Calculated properties

RPBE//r2SCAN+rVV10 predicts that the reaction Al(CF3COO)* + F* + CF3COOH(g) → Al(CF3COO)2* + HF(g) at a top Al atom (originally bonded to 6 F) on sixfold-coordinated site on the α-AlF3 (01-12) surface (1.92 nm² cell) (remark: not checked against measurements; a state may be metastable) has a ligand uptake energy (negative = exothermic) of 0.96 eV.
ωB97M-V//r2SCAN+rVV10 predicts that the reaction Zn* + Cl* + Htfac(g) → Zn(tfac)* + HCl(g) (tfac = trifluoroacetylacetonate) at a top Zn atom (originally bonded to 4 Cl) on delta-ZnCl2 (100) (1.82 nm² cell) (remark: not checked against measurements) has a ligand uptake energy (negative = exothermic) of 0.34 eV.
HSE06-D3(BJ)//r2SCAN+rVV10 predicts that the reaction Hf(CF3COO)3* + F* + CF3COOH(g) → Hf(CF3COO)4* + HF(g) at a top Hf atom (originally bonded to 6 F) on HfF4(100) surface (1.52 nm² cell) (remark: not checked against measurements; a state may be metastable) has a ligand uptake energy (negative = exothermic) of 1.08 eV.
ωB97M-V//r2SCAN+rVV10 gives the reaction Hf(OCH3)* + F* + Si(CH3)3(OCH3)(g) → Hf(OCH3)2* + SiF(CH3)3(g) at a top Hf atom (originally bonded to 6 F; already out on the surface, 6.3 Å from its lattice site) on fluorinated (-111)-oriented slab of monoclinic HfO2 with 18.3 × 10¹⁴ fluorine atoms per cm² (in a rebuilt form of the surface, 1.31 nm² cell) (remark: not checked against measurements; includes a rearrangement of the surface; the surface has many rebuilt forms, and lower ones may exist; the surface is metastable, as it has a lower form) a ligand uptake energy (negative = exothermic) of -0.38 eV.
RPBE//r2SCAN+rVV10 gives the reaction Ga(NH3)* + NH3(g) → Ga(NH3)2* at the added Ga atom (originally bonded to 6 F) on GaF3(01-12) with one added GaF3 unit (2.01 nm² cell) (remark: not checked against measurements; a state may be metastable) a ligand uptake energy (negative = exothermic) of -0.99 eV.
r2SCAN+rVV10 gives the reaction In(NH2)* + F* + NH3(g) → In(NH2)2* + HF(g) at a top In atom (originally bonded to 3 O and 3 F) on fluorinated bixbyite In2O3(111), with 3.4 F per nm² (1.78 nm² cell) (remark: not checked against measurements) a ligand uptake energy (negative = exothermic) of 0.84 eV.
ωB97M-V//r2SCAN+rVV10 gives the reaction Mg* + SMe2(g) → Mg(SMe2)* at a top Mg atom (originally bonded to 5 Cl) on MgCl2(10-14) surface (1.56 nm² cell) (remark: not checked against measurements) a ligand uptake energy (negative = exothermic) of -0.93 eV.
rev-vdW-DF2//r2SCAN+rVV10 gives the reaction Sr* + F* + HBr(g) → SrBr* + HF(g) at a top Sr atom (originally bonded to 7 F) on SrF2(111) surface (1.29 nm² cell) (remark: not checked against measurements) a ligand uptake energy (negative = exothermic) of -0.19 eV.
r2SCAN+rVV10 predicts that the reaction Ti(HCOO)2* + F* + HCOOH(g) → Ti(HCOO)3* + HF(g) at a top Ti atom (originally bonded to 4 O and 2 F) on fluorinated anatase TiO2(101), with 10.3 F per nm² (1.16 nm² cell) (remark: not checked against measurements) has a ligand uptake energy (negative = exothermic) of 0.43 eV.
RPBE//r2SCAN+rVV10 gives the reaction Zr* + Hdmae(g) → Zr(dmae)* + H* (on O) (dmae = 2-dimethylaminoethoxide) at a top Zr atom (originally bonded to 6 O) on clean monoclinic ZrO2(-111) surface (1.33 nm² cell) (remark: not checked against measurements) a ligand uptake energy (negative = exothermic) of -0.90 eV.
r2SCAN+rVV10 gives the reaction Cr(NMe2)* + F* + HNMe2(g) → Cr(NMe2)2* + HF(g) at a top Cr atom (originally bonded to 5 F) on CrF3(01-12) surface at its five-coordinated site (1.27 nm² cell) (remark: not checked against measurements; a ligand is more a radical than an anion; a state may be metastable; another spin state is close in energy; electrons also move or pair; includes a change of distant moments; its electronic state is in doubt) a ligand uptake energy (negative = exothermic) of 1.03 eV.
RPBE//r2SCAN+rVV10 gives the reaction NiI* + Cl* + HI(g) → NiI2* + HCl(g) at the added Ni atom (originally bonded to 4 Cl) on NiCl2(10-14) with one added NiCl2 unit (1.44 nm² cell) (remark: not checked against measurements; a lower magnetic state may exist; its electronic state is in doubt) a ligand uptake energy (negative = exothermic) of -0.09 eV.